Relaxed structures from a DFT study of Au on Si's site next to interstitial Si in Si (Fd-3m)

They can include metastable forms and reference structures, such as a clean host or a free molecule. Learned potentials proposed many of the starting structures, and made any amorphous part.

A periodic cell (AuSi216, charge -1), relaxed in HSE06:
217
Lattice="16.3327 0 0 0 0 16.3327 0 -16.3327 0" pbc="T T T"
Si 0.674 -15.653 0.68
Si 6.128 -15.655 0.684
Si 11.572 -15.659 0.677
Si 3.399 -12.927 0.684
Si 8.845 -12.938 0.683
Si 14.291 -12.933 0.68
Si 0.678 -10.207 0.683
Si 6.117 -10.21 0.683
Si 11.562 -10.221 0.687
Si 3.396 -7.483 0.677
Si 8.834 -7.492 0.687
Si 14.283 -7.546 0.741
Si 0.664 -4.771 0.665
Si 6.122 -4.764 0.68
Si 11.508 -4.772 0.741
Si 14.284 -2.058 0.665
Si 3.402 -2.048 0.68
Si 8.848 -2.044 0.683
Si 4.764 -14.291 2.039
Si 10.209 -14.298 2.04
Si 15.654 -14.29 2.043
Si 2.041 -11.566 2.041
Si 7.484 -11.571 2.041
Si 12.927 -11.578 2.047
Si 10.204 -8.85 2.045
Si 4.757 -8.846 2.04
Si 2.031 -6.12 2.034
Si 7.476 -6.128 2.046
Si 4.765 -3.401 2.043
Si 15.649 -3.406 2.036
Si 2.04 -0.682 2.037
Si 7.489 -0.681 2.041
Si 12.935 -0.691 2.034
Si 15.647 -8.886 2.08
Si 12.919 -6.136 2.055
Si 10.169 -3.408 2.08
Si 3.402 -15.652 3.397
Si 8.847 -15.656 3.402
Si 14.289 -15.655 3.398
Si 0.679 -12.926 3.401
Si 6.124 -12.931 3.402
Si 11.566 -12.938 3.405
Si 3.399 -10.207 3.402
Si 8.844 -10.211 3.405
Si 14.284 -10.23 3.425
Si 0.678 -7.488 3.402
Si 6.117 -7.489 3.405
Si 11.562 -7.492 3.415
Si 3.4 -4.766 3.398
Si 8.825 -4.77 3.425
Si 14.288 -4.767 3.401
Si 0.678 -2.044 3.398
Si 6.129 -2.043 3.4
Si 11.567 -2.044 3.402
Si 2.044 -14.286 4.756
Si 7.487 -14.291 4.762
Si 12.93 -14.295 4.763
Si 4.764 -11.567 4.762
Si 10.208 -11.571 4.766
Si 15.653 -11.573 4.768
Si 12.927 -8.852 4.773
Si 2.041 -8.846 4.76
Si 7.484 -8.847 4.765
Si 4.76 -6.125 4.763
Si 10.203 -6.128 4.773
Si 15.652 -6.125 4.763
Si 2.043 -3.402 4.759
Si 7.482 -3.402 4.768
Si 12.93 -3.403 4.763
Si 4.769 -0.678 4.756
Si 10.208 -0.681 4.76
Si 15.653 -0.679 4.759
Si 6.127 -15.652 6.123
Si 11.565 -15.655 6.121
Si 0.681 -15.643 6.113
Si 3.403 -12.928 6.123
Si 8.847 -12.931 6.126
Si 14.288 -12.92 6.115
Si 0.679 -10.206 6.121
Si 6.124 -10.208 6.126
Si 11.566 -10.21 6.132
Si 3.4 -7.49 6.121
Si 8.845 -7.489 6.132
Si 14.291 -7.485 6.127
Si 0.684 -4.765 6.122
Si 6.135 -4.767 6.114
Si 11.569 -4.764 6.127
Si 3.412 -2.041 6.113
Si 8.849 -2.043 6.121
Si 14.29 -2.038 6.122
Si 4.766 -14.289 7.483
Si 10.211 -14.291 7.486
Si 15.655 -14.263 7.458
Si 2.044 -11.561 7.481
Si 7.487 -11.567 7.486
Si 12.93 -11.569 7.49
Si 4.764 -8.844 7.486
Si 10.209 -8.846 7.493
Si 15.654 -8.848 7.484
Si 2.043 -6.131 7.48
Si 7.486 -6.125 7.49
Si 12.934 -6.121 7.491
Si 4.792 -3.4 7.458
Si 10.207 -3.401 7.484
Si 15.66 -3.395 7.477
Si 2.051 -0.672 7.463
Si 7.494 -0.678 7.481
Si 12.924 -0.679 7.48
Si 8.852 -15.652 8.847
Si 3.406 -15.649 8.843
Si 14.273 -15.597 8.792
Si 0.681 -12.919 8.837
Si 6.127 -12.928 8.846
Si 11.565 -12.927 8.85
Si 3.402 -10.202 8.847
Si 14.289 -10.203 8.85
Si 0.674 -7.486 8.848
Si 6.129 -7.49 8.85
Si 3.458 -4.782 8.792
Si 8.852 -4.766 8.85
Si 14.3 -4.755 8.844
Si 0.695 -2.027 8.824
Si 6.136 -2.041 8.837
Si 11.569 -2.048 8.848
Si 8.847 -10.207 8.85
Si 11.572 -7.483 8.854
Si 2.103 -3.423 10.146
Si 15.632 -0.62 10.147
Si 2.05 -14.268 10.199
Si 7.494 -14.286 10.205
Si 12.924 -14.285 10.206
Si 4.769 -11.561 10.205
Si 10.208 -11.566 10.209
Si 15.653 -11.565 10.206
Si 2.04 -8.842 10.209
Si 7.489 -8.846 10.209
Si 12.935 -8.839 10.218
Si 4.77 -6.131 10.206
Si 10.216 -6.12 10.218
Si 15.654 -6.119 10.208
Si 7.49 -3.402 10.206
Si 12.936 -3.401 10.208
Si 4.786 -0.672 10.199
Si 10.213 -0.682 10.209
Si 0.726 -4.783 11.523
Si 14.272 -1.996 11.524
Si 11.569 -15.653 11.575
Si 0.695 -15.629 11.555
Si 6.136 -15.643 11.568
Si 3.412 -12.919 11.568
Si 8.849 -12.926 11.57
Si 14.29 -12.927 11.565
Si 0.678 -10.203 11.571
Si 6.129 -10.206 11.57
Si 11.567 -10.207 11.572
Si 3.402 -7.486 11.575
Si 8.848 -7.488 11.572
Si 14.284 -7.47 11.586
Si 6.128 -4.765 11.565
Si 11.584 -4.771 11.586
Si 3.425 -2.027 11.554
Si 8.852 -2.044 11.571
Si 0.413 -2.31 11.836
Si 4.792 -14.263 12.927
Si 10.207 -14.29 12.929
Si 15.66 -14.282 12.922
Si 2.043 -11.565 12.929
Si 7.482 -11.573 12.929
Si 12.93 -11.569 12.931
Si 10.169 -8.886 12.935
Si 4.765 -8.848 12.928
Si 15.649 -8.841 12.933
Si 2.042 -6.119 12.928
Si 7.486 -6.125 12.931
Si 4.773 -3.395 12.922
Si 10.214 -3.406 12.933
Si 7.49 -0.679 12.929
Si 12.936 -0.68 12.928
Si 12.857 -6.197 12.97
Si 2.102 -0.62 12.95
Au 15.411 -3.645 13.17
Si 8.852 -15.655 14.293
Si 3.457 -15.598 14.309
Si 14.299 -15.65 14.283
Si 0.684 -12.927 14.292
Si 6.135 -12.92 14.294
Si 11.569 -12.933 14.291
Si 3.4 -10.203 14.293
Si 8.825 -10.23 14.298
Si 14.288 -10.207 14.294
Si 0.664 -7.47 14.298
Si 6.122 -7.485 14.291
Si 11.508 -7.546 14.299
Si 3.405 -4.755 14.283
Si 8.848 -4.767 14.294
Si 11.584 -2.058 14.298
Si 0.726 -1.996 14.31
Si 6.128 -2.038 14.292
Si 14.087 -4.968 14.495
Si 12.934 -14.296 15.649
Si 2.031 -8.839 15.647
Si 4.759 -6.121 15.648
Si 2.042 -3.401 15.646
Si 10.215 -0.691 15.647
Si 15.654 -0.681 15.646
Si 2.043 -14.285 15.658
Si 7.486 -14.295 15.652
Si 4.76 -11.569 15.652
Si 10.203 -11.578 15.655
Si 15.652 -11.569 15.653
Si 7.476 -8.852 15.655
Si 12.919 -8.86 15.663
Si 15.612 -6.197 15.725
Si 10.195 -6.136 15.663
Si 7.486 -3.403 15.653
Si 12.857 -3.442 15.725
Si 4.769 -0.679 15.658

A periodic cell (AuSi216, charge +1), relaxed in HSE06:
217
Lattice="16.3327 0 0 0 0 16.3327 0 -16.3327 0" pbc="T T T"
Si 11.576 -15.654 0.673
Si 0.681 -15.643 0.705
Si 6.136 -15.646 0.695
Si 3.407 -12.911 0.699
Si 8.851 -12.929 0.681
Si 14.293 -12.937 0.673
Si 0.681 -10.204 0.687
Si 6.128 -10.207 0.684
Si 11.568 -10.212 0.681
Si 3.406 -7.491 0.681
Si 8.846 -7.489 0.684
Si 14.285 -7.497 0.696
Si 0.681 -4.785 0.701
Si 6.13 -4.767 0.681
Si 11.55 -4.768 0.7
Si 3.424 -2.042 0.701
Si 8.843 -2.042 0.687
Si 14.282 -2.043 0.705
Si 4.765 -14.288 2.047
Si 10.215 -14.291 2.034
Si 7.489 -11.569 2.041
Si 12.93 -11.576 2.034
Si 15.652 -8.852 2.049
Si 4.767 -8.848 2.045
Si 10.208 -8.85 2.041
Si 7.486 -6.128 2.045
Si 12.927 -6.126 2.047
Si 15.656 -3.406 2.048
Si 2.045 -0.684 2.048
Si 7.49 -0.68 2.049
Si 15.648 -14.283 2.053
Si 2.041 -11.556 2.054
Si 2.048 -6.14 2.053
Si 4.779 -3.409 2.053
Si 10.195 -3.403 2.054
Si 12.922 -0.677 2.053
Si 3.405 -15.652 3.405
Si 8.854 -15.649 3.396
Si 14.287 -15.648 3.407
Si 0.681 -12.924 3.406
Si 6.128 -12.927 3.403
Si 11.568 -12.929 3.399
Si 3.405 -10.2 3.411
Si 8.847 -10.208 3.403
Si 14.288 -10.215 3.396
Si 0.681 -7.493 3.407
Si 6.125 -7.486 3.405
Si 11.566 -7.489 3.403
Si 3.407 -4.768 3.403
Si 8.838 -4.766 3.411
Si 14.291 -4.766 3.405
Si 0.682 -2.043 3.406
Si 6.132 -2.042 3.407
Si 11.563 -2.042 3.406
Si 2.042 -14.288 4.761
Si 7.494 -14.289 4.755
Si 12.926 -14.287 4.763
Si 4.767 -11.566 4.763
Si 10.208 -11.569 4.761
Si 15.652 -11.562 4.759
Si 12.927 -8.855 4.755
Si 2.044 -8.84 4.77
Si 7.486 -8.847 4.763
Si 4.765 -6.126 4.767
Si 10.205 -6.128 4.763
Si 15.652 -6.131 4.76
Si 2.046 -3.407 4.759
Si 7.479 -3.405 4.771
Si 12.927 -3.403 4.761
Si 4.77 -0.68 4.76
Si 10.201 -0.68 4.759
Si 15.65 -0.679 4.76
Si 6.138 -15.652 6.112
Si 0.677 -15.649 6.118
Si 11.554 -15.646 6.113
Si 3.406 -12.929 6.119
Si 8.846 -12.927 6.122
Si 14.285 -12.915 6.113
Si 0.681 -10.203 6.117
Si 6.125 -10.205 6.125
Si 11.566 -10.207 6.122
Si 3.403 -7.479 6.132
Si 8.844 -7.486 6.125
Si 14.291 -7.499 6.112
Si 0.684 -4.772 6.113
Si 6.117 -4.764 6.132
Si 11.568 -4.767 6.119
Si 3.411 -2.045 6.113
Si 8.842 -2.042 6.117
Si 14.288 -2.038 6.118
Si 4.783 -14.287 7.467
Si 10.202 -14.288 7.485
Si 15.652 -14.27 7.465
Si 2.048 -11.557 7.471
Si 7.487 -11.566 7.482
Si 12.927 -11.563 7.485
Si 15.652 -8.851 7.48
Si 4.765 -8.843 7.485
Si 10.205 -8.848 7.483
Si 2.04 -6.118 7.493
Si 7.482 -6.126 7.485
Si 12.926 -6.144 7.467
Si 4.757 -3.401 7.493
Si 10.196 -3.409 7.471
Si 15.651 -3.412 7.461
Si 2.05 -0.68 7.461
Si 7.49 -0.68 7.48
Si 12.908 -0.68 7.465
Si 3.438 -15.67 8.812
Si 8.844 -15.652 8.844
Si 14.208 -15.569 8.794
Si 0.681 -12.909 8.825
Si 6.13 -12.929 8.843
Si 11.55 -12.911 8.843
Si 3.407 -10.207 8.842
Si 8.838 -10.2 8.844
Si 14.291 -10.206 8.844
Si 0.684 -7.497 8.839
Si 6.117 -7.479 8.847
Si 11.568 -7.491 8.843
Si 8.846 -4.768 8.842
Si 14.309 -4.799 8.812
Si 0.677 -2.038 8.805
Si 6.136 -2.045 8.839
Si 11.548 -2.042 8.825
Si 3.386 -4.747 8.864
Si 15.59 -0.619 10.037
Si 2.125 -14.238 10.124
Si 12.877 -3.486 10.124
Si 7.488 -14.288 10.207
Si 12.895 -14.256 10.226
Si 4.779 -11.557 10.202
Si 10.195 -11.556 10.208
Si 15.656 -11.562 10.204
Si 2.046 -8.851 10.204
Si 7.479 -8.84 10.205
Si 12.927 -8.849 10.207
Si 4.757 -6.118 10.21
Si 10.196 -6.14 10.202
Si 15.651 -6.149 10.199
Si 2.017 -3.377 10.233
Si 7.49 -3.407 10.204
Si 4.788 -0.68 10.199
Si 10.201 -0.684 10.204
Si 0.743 -15.481 11.507
Si 14.12 -2.104 11.507
Si 6.132 -15.649 11.572
Si 11.544 -15.643 11.568
Si 3.424 -12.909 11.568
Si 8.843 -12.924 11.568
Si 14.282 -12.905 11.568
Si 0.682 -10.204 11.567
Si 6.132 -10.203 11.569
Si 11.563 -10.204 11.568
Si 3.411 -7.497 11.565
Si 8.842 -7.493 11.569
Si 14.288 -7.493 11.572
Si 0.678 -4.805 11.572
Si 6.136 -4.772 11.565
Si 11.548 -4.785 11.568
Si 3.445 -2.038 11.572
Si 8.843 -2.043 11.567
Au 0 -1.361 12.249
Si 4.784 -14.27 12.931
Si 10.197 -14.283 12.934
Si 15.655 -14.249 12.927
Si 2.045 -11.562 12.926
Si 7.49 -11.562 12.93
Si 12.922 -11.558 12.934
Si 4.77 -8.851 12.93
Si 10.201 -8.852 12.93
Si 15.65 -8.851 12.932
Si 2.05 -6.149 12.931
Si 7.49 -6.131 12.93
Si 12.908 -6.145 12.931
Si 4.788 -3.412 12.931
Si 10.201 -3.406 12.926
Si 7.489 -0.679 12.932
Si 12.888 -0.684 12.927
Si 15.59 -3.573 12.992
Si 2.212 -0.619 12.992
Si 14.316 -15.677 14.266
Si 8.843 -15.648 14.295
Si 0.681 -12.905 14.3
Si 6.136 -12.915 14.297
Si 11.576 -12.937 14.289
Si 3.405 -10.206 14.291
Si 8.854 -10.215 14.294
Si 14.287 -10.204 14.295
Si 0.677 -7.493 14.294
Si 6.138 -7.499 14.291
Si 11.554 -7.497 14.297
Si 3.438 -4.799 14.273
Si 8.844 -4.766 14.291
Si 6.132 -2.038 14.294
Si 11.544 -2.042 14.3
Si 3.455 -15.569 14.375
Si 14.207 -4.817 14.375
Si 0.742 -2.104 14.462
Si 12.947 -14.308 15.635
Si 2.024 -14.256 15.687
Si 7.487 -14.287 15.656
Si 4.765 -11.563 15.656
Si 10.215 -11.576 15.652
Si 15.648 -11.558 15.66
Si 7.494 -8.855 15.655
Si 2.042 -8.849 15.655
Si 12.926 -8.848 15.656
Si 4.783 -6.144 15.656
Si 10.202 -6.126 15.656
Si 15.652 -6.145 15.674
Si 2.125 -3.486 15.705
Si 7.488 -3.403 15.655
Si 12.895 -3.385 15.687
Si 4.784 -0.68 15.674
Si 10.197 -0.677 15.66
Si 15.655 -0.684 15.694

A periodic cell (AuSi216, net moment 1 μB), relaxed in HSE06:
217
Lattice="16.3327 0 0 0 0 16.3327 0 -16.3327 0" pbc="T T T"
Si 0.678 -15.645 0.691
Si 6.134 -15.645 0.696
Si 11.565 -15.649 0.684
Si 3.403 -12.914 0.696
Si 8.845 -12.926 0.684
Si 14.288 -12.927 0.684
Si 0.677 -10.205 0.687
Si 6.123 -10.203 0.684
Si 11.565 -10.207 0.684
Si 3.4 -7.483 0.684
Si 8.842 -7.484 0.684
Si 14.284 -7.496 0.696
Si 0.677 -4.766 0.691
Si 6.122 -4.761 0.684
Si 11.553 -4.765 0.696
Si 3.404 -2.038 0.691
Si 8.844 -2.039 0.687
Si 14.283 -2.039 0.691
Si 4.762 -14.287 2.047
Si 10.205 -14.288 2.044
Si 15.649 -14.284 2.047
Si 7.483 -11.566 2.045
Si 12.926 -11.566 2.044
Si 4.761 -8.844 2.044
Si 10.205 -8.844 2.045
Si 2.039 -6.126 2.047
Si 7.483 -6.122 2.044
Si 12.925 -6.124 2.047
Si 4.765 -3.4 2.047
Si 15.648 -3.401 2.046
Si 2.039 -0.677 2.046
Si 12.923 -0.677 2.047
Si 2.039 -11.56 2.05
Si 15.649 -8.85 2.05
Si 10.199 -3.4 2.05
Si 7.488 -0.677 2.05
Si 3.401 -15.648 3.406
Si 8.844 -15.647 3.405
Si 14.287 -15.648 3.405
Si 0.677 -12.923 3.405
Si 6.123 -12.926 3.407
Si 11.565 -12.926 3.404
Si 3.401 -10.205 3.405
Si 8.844 -10.205 3.405
Si 14.286 -10.205 3.405
Si 0.677 -7.487 3.405
Si 6.123 -7.484 3.404
Si 11.565 -7.484 3.407
Si 3.401 -4.762 3.405
Si 8.844 -4.763 3.405
Si 14.287 -4.762 3.406
Si 0.677 -2.039 3.405
Si 6.125 -2.039 3.405
Si 11.562 -2.039 3.405
Si 2.039 -14.284 4.763
Si 7.483 -14.288 4.767
Si 12.925 -14.287 4.763
Si 4.761 -11.566 4.767
Si 10.205 -11.566 4.766
Si 15.649 -11.56 4.761
Si 2.039 -8.85 4.761
Si 7.483 -8.844 4.766
Si 12.926 -8.844 4.766
Si 4.762 -6.124 4.763
Si 10.205 -6.122 4.767
Si 15.649 -6.126 4.763
Si 2.039 -3.401 4.765
Si 7.488 -3.4 4.761
Si 12.923 -3.4 4.763
Si 4.765 -0.677 4.763
Si 10.199 -0.677 4.761
Si 15.648 -0.677 4.765
Si 0.677 -15.645 6.12
Si 6.122 -15.649 6.127
Si 11.553 -15.645 6.115
Si 3.4 -12.927 6.127
Si 8.842 -12.926 6.127
Si 14.284 -12.914 6.115
Si 0.677 -10.205 6.124
Si 6.123 -10.207 6.127
Si 11.565 -10.203 6.127
Si 3.403 -7.496 6.115
Si 8.845 -7.484 6.127
Si 14.288 -7.483 6.127
Si 0.678 -4.766 6.12
Si 6.134 -4.765 6.115
Si 11.565 -4.761 6.127
Si 3.404 -2.039 6.12
Si 8.844 -2.039 6.124
Si 14.283 -2.038 6.12
Si 4.762 -14.287 7.487
Si 10.202 -14.286 7.487
Si 15.652 -14.264 7.465
Si 2.039 -11.563 7.485
Si 7.483 -11.566 7.488
Si 12.925 -11.563 7.487
Si 4.762 -8.847 7.487
Si 10.205 -8.844 7.488
Si 15.649 -8.847 7.484
Si 2.036 -6.146 7.465
Si 7.486 -6.124 7.487
Si 12.926 -6.123 7.487
Si 4.784 -3.397 7.465
Si 10.202 -3.4 7.485
Si 15.639 -3.409 7.472
Si 2.048 -0.668 7.472
Si 7.486 -0.677 7.484
Si 12.903 -0.68 7.465
Si 3.401 -15.648 8.848
Si 8.843 -15.648 8.849
Si 14.218 -15.579 8.779
Si 0.677 -12.92 8.845
Si 6.122 -12.927 8.85
Si 11.553 -12.914 8.846
Si 3.401 -10.206 8.849
Si 8.844 -10.205 8.848
Si 14.287 -10.204 8.849
Si 0.678 -7.49 8.845
Si 6.134 -7.496 8.846
Si 11.565 -7.483 8.85
Si 3.47 -4.831 8.78
Si 8.845 -4.762 8.849
Si 14.287 -4.762 8.848
Si 0.677 -2.039 8.797
Si 6.129 -2.039 8.845
Si 11.559 -2.038 8.845
Si 2.12 -3.482 10.129
Si 15.567 -0.596 10.129
Si 2.048 -14.271 10.201
Si 7.486 -14.284 10.21
Si 12.903 -14.264 10.213
Si 4.765 -11.563 10.21
Si 10.199 -11.56 10.21
Si 15.648 -11.564 10.21
Si 2.039 -8.846 10.21
Si 7.488 -8.85 10.21
Si 12.923 -8.847 10.21
Si 4.784 -6.146 10.213
Si 10.202 -6.126 10.21
Si 15.64 -6.139 10.201
Si 7.485 -3.401 10.21
Si 12.91 -3.409 10.201
Si 4.778 -0.668 10.201
Si 10.203 -0.677 10.21
Si 0.677 -15.596 11.572
Si 6.129 -15.645 11.572
Si 11.559 -15.645 11.571
Si 3.404 -12.92 11.572
Si 8.844 -12.923 11.572
Si 14.283 -12.92 11.571
Si 0.677 -10.205 11.572
Si 6.125 -10.205 11.572
Si 11.562 -10.205 11.572
Si 3.404 -7.49 11.571
Si 8.844 -7.487 11.572
Si 14.283 -7.49 11.572
Si 0.677 -4.814 11.572
Si 6.129 -4.766 11.571
Si 11.559 -4.766 11.572
Au 0.678 -2.038 11.572
Si 3.453 -2.039 11.572
Si 8.844 -2.039 11.572
Si 14.235 -2.039 11.572
Si 4.784 -14.264 12.93
Si 10.202 -14.284 12.933
Si 15.639 -14.271 12.942
Si 2.039 -11.564 12.934
Si 7.489 -11.56 12.933
Si 12.923 -11.563 12.933
Si 4.765 -8.847 12.933
Si 10.199 -8.85 12.933
Si 15.648 -8.846 12.934
Si 2.048 -6.139 12.942
Si 7.486 -6.126 12.933
Si 12.903 -6.146 12.93
Si 4.778 -3.409 12.942
Si 10.203 -3.401 12.934
Si 7.485 -0.677 12.934
Si 12.91 -0.668 12.942
Si 15.567 -3.482 13.015
Si 2.121 -0.596 13.015
Si 8.845 -15.648 14.295
Si 14.287 -15.648 14.295
Si 0.678 -12.92 14.299
Si 6.134 -12.914 14.298
Si 11.565 -12.927 14.294
Si 3.401 -10.204 14.295
Si 8.844 -10.205 14.296
Si 14.287 -10.206 14.295
Si 0.677 -7.49 14.299
Si 6.122 -7.483 14.294
Si 11.553 -7.496 14.298
Si 3.401 -4.762 14.295
Si 8.843 -4.762 14.295
Si 0.678 -2.039 14.347
Si 6.129 -2.038 14.299
Si 11.559 -2.039 14.299
Si 3.47 -15.579 14.364
Si 14.218 -4.831 14.364
Si 2.036 -14.264 15.679
Si 7.486 -14.286 15.657
Si 12.926 -14.287 15.656
Si 4.762 -11.563 15.657
Si 10.205 -11.566 15.655
Si 15.649 -11.563 15.659
Si 2.039 -8.847 15.659
Si 7.483 -8.844 15.655
Si 12.925 -8.847 15.657
Si 4.762 -6.123 15.656
Si 10.202 -6.124 15.657
Si 15.652 -6.146 15.679
Si 2.048 -3.409 15.672
Si 7.486 -3.4 15.659
Si 12.903 -3.397 15.679
Si 4.784 -0.68 15.679
Si 10.202 -0.677 15.659
Si 15.64 -0.668 15.672

A periodic cell (AuSi216, net moment 1 μB), relaxed in HSE06:
217
Lattice="16.3327 0 0 0 0 16.3327 0 -16.3327 0" pbc="T T T"
Si 6.126 -15.651 0.676
Si 11.57 -15.653 0.674
Si 0.682 -15.644 0.672
Si 3.404 -12.926 0.677
Si 8.844 -12.934 0.679
Si 14.29 -12.928 0.678
Si 0.679 -10.216 0.686
Si 6.122 -10.207 0.68
Si 11.559 -10.218 0.682
Si 3.401 -7.486 0.68
Si 8.839 -7.487 0.681
Si 0.67 -4.784 0.69
Si 6.124 -4.761 0.677
Si 11.521 -4.766 0.72
Si 3.407 -2.035 0.679
Si 8.843 -2.04 0.679
Si 14.297 -2.048 0.674
Si 14.263 -7.579 0.773
Si 4.766 -14.287 2.033
Si 10.207 -14.294 2.037
Si 15.654 -14.286 2.037
Si 2.045 -11.571 2.041
Si 7.485 -11.568 2.038
Si 12.926 -11.574 2.042
Si 4.763 -8.847 2.041
Si 10.205 -8.846 2.04
Si 7.48 -6.124 2.041
Si 4.765 -3.4 2.038
Si 15.651 -3.407 2.041
Si 2.039 -0.676 2.034
Si 7.484 -0.677 2.036
Si 12.934 -0.681 2.033
Si 15.654 -8.902 2.096
Si 2.044 -6.131 2.05
Si 12.917 -6.129 2.054
Si 10.178 -3.401 2.066
Si 8.844 -15.651 3.397
Si 3.404 -15.647 3.392
Si 14.292 -15.649 3.394
Si 0.681 -12.928 3.4
Si 6.124 -12.927 3.398
Si 11.564 -12.933 3.399
Si 3.402 -10.207 3.401
Si 8.845 -10.207 3.401
Si 14.282 -10.237 3.431
Si 0.679 -7.493 3.41
Si 6.122 -7.486 3.401
Si 11.559 -7.488 3.412
Si 3.405 -4.762 3.401
Si 8.832 -4.766 3.412
Si 14.288 -4.766 3.403
Si 0.681 -2.039 3.395
Si 6.124 -2.037 3.396
Si 11.568 -2.04 3.397
Si 2.046 -14.287 4.755
Si 7.486 -14.287 4.758
Si 12.931 -14.289 4.756
Si 4.764 -11.566 4.76
Si 10.207 -11.567 4.761
Si 15.655 -11.575 4.769
Si 2.045 -8.847 4.765
Si 7.485 -8.844 4.762
Si 12.926 -8.848 4.768
Si 4.766 -6.122 4.76
Si 10.2 -6.124 4.768
Si 15.652 -6.123 4.763
Si 2.043 -3.398 4.757
Si 7.486 -3.397 4.755
Si 12.928 -3.399 4.759
Si 4.764 -0.673 4.753
Si 10.208 -0.676 4.754
Si 15.653 -0.675 4.755
Si 0.683 -15.644 6.112
Si 6.125 -15.647 6.118
Si 11.565 -15.648 6.114
Si 3.403 -12.926 6.12
Si 8.846 -12.926 6.12
Si 14.287 -12.917 6.111
Si 0.681 -10.206 6.122
Si 6.124 -10.204 6.121
Si 11.564 -10.205 6.127
Si 3.404 -7.483 6.12
Si 8.844 -7.485 6.128
Si 14.29 -7.484 6.122
Si 0.683 -4.759 6.118
Si 6.141 -4.761 6.104
Si 11.566 -4.76 6.12
Si 3.407 -2.034 6.113
Si 8.845 -2.036 6.113
Si 14.29 -2.034 6.116
Si 15.66 -14.255 7.449
Si 4.8 -3.389 7.444
Si 4.764 -14.286 7.48
Si 10.211 -14.284 7.478
Si 2.046 -11.561 7.481
Si 7.486 -11.564 7.481
Si 12.93 -11.563 7.483
Si 4.766 -8.839 7.481
Si 10.207 -8.844 7.487
Si 15.654 -8.843 7.48
Si 2.049 -6.116 7.476
Si 7.485 -6.12 7.483
Si 12.927 -6.121 7.48
Si 10.202 -3.396 7.474
Si 15.657 -3.391 7.473
Si 2.043 -0.673 7.473
Si 7.492 -0.671 7.476
Si 12.927 -0.67 7.472
Si 3.403 -15.647 8.841
Si 8.852 -15.644 8.838
Si 14.281 -15.586 8.78
Si 0.683 -12.918 8.838
Si 6.125 -12.924 8.841
Si 11.565 -12.92 8.842
Si 3.404 -10.198 8.841
Si 8.844 -10.203 8.845
Si 14.292 -10.2 8.843
Si 0.682 -7.479 8.838
Si 6.126 -7.482 8.845
Si 11.57 -7.481 8.846
Si 3.461 -4.756 8.785
Si 8.847 -4.759 8.841
Si 14.293 -4.755 8.828
Si 0.679 -2.027 8.837
Si 6.134 -2.033 8.835
Si 11.56 -2.035 8.831
Si 2.116 -3.391 10.129
Si 15.627 -0.601 10.128
Si 2.043 -14.28 10.2
Si 7.492 -14.282 10.198
Si 12.927 -14.278 10.197
Si 4.764 -11.559 10.2
Si 10.208 -11.561 10.202
Si 15.653 -11.561 10.202
Si 2.039 -8.84 10.203
Si 7.484 -8.842 10.203
Si 12.934 -8.839 10.208
Si 4.767 -6.116 10.198
Si 10.203 -6.122 10.204
Si 15.644 -6.12 10.191
Si 7.487 -3.397 10.2
Si 12.911 -3.412 10.181
Si 4.774 -0.671 10.198
Si 10.208 -0.675 10.202
Si 0.778 -4.779 11.436
Si 14.197 -1.919 11.445
Si 0.679 -15.643 11.554
Si 6.134 -15.641 11.559
Si 11.56 -15.637 11.562
Si 3.407 -12.919 11.561
Si 8.845 -12.919 11.563
Si 14.29 -12.922 11.561
Si 0.681 -10.202 11.565
Si 6.124 -10.202 11.564
Si 11.568 -10.203 11.567
Si 3.407 -7.485 11.562
Si 8.843 -7.486 11.567
Si 14.297 -7.48 11.575
Si 6.127 -4.759 11.561
Si 11.56 -4.761 11.567
Si 3.415 -2.032 11.558
Si 8.846 -2.036 11.562
Si 16.254 -2.648 12.174
Si 4.8 -14.25 12.916
Si 10.202 -14.28 12.923
Si 15.657 -14.279 12.918
Si 2.043 -11.563 12.925
Si 7.486 -11.561 12.923
Si 12.928 -11.566 12.926
Si 10.178 -8.873 12.928
Si 4.765 -8.844 12.927
Si 15.651 -8.847 12.933
Si 12.856 -6.19 12.917
Si 2.044 -6.127 12.934
Si 7.483 -6.122 12.926
Si 4.771 -3.394 12.92
Si 10.2 -3.4 12.926
Si 7.487 -0.674 12.924
Si 12.911 -0.655 12.938
Si 2.116 -0.602 12.917
Au 16.069 -4.304 13.83
Si 3.461 -15.591 14.282
Si 8.847 -15.647 14.286
Si 14.293 -15.634 14.281
Si 0.683 -12.924 14.285
Si 6.141 -12.91 14.288
Si 11.566 -12.926 14.286
Si 3.405 -10.207 14.288
Si 8.832 -10.218 14.293
Si 14.288 -10.209 14.292
Si 0.67 -7.496 14.31
Si 6.124 -7.483 14.288
Si 11.521 -7.526 14.293
Si 3.414 -4.759 14.285
Si 8.842 -4.763 14.289
Si 6.127 -2.035 14.286
Si 11.56 -2.041 14.287
Si 0.778 -1.909 14.306
Si 13.991 -5.042 14.569
Si 2.049 -14.282 15.643
Si 7.485 -14.289 15.647
Si 12.927 -14.286 15.648
Si 4.766 -11.566 15.648
Si 15.652 -11.569 15.65
Si 7.483 -3.399 15.649
Si 4.767 -0.671 15.643
Si 10.203 -0.677 15.649
Si 15.644 -0.664 15.647
Si 10.2 -11.574 15.651
Si 2.044 -8.856 15.658
Si 12.917 -8.86 15.656
Si 7.48 -8.847 15.651
Si 4.764 -6.125 15.652
Si 10.196 -6.126 15.653
Si 2.044 -3.408 15.654
Si 12.856 -3.39 15.717
Si 15.615 -6.243 15.769
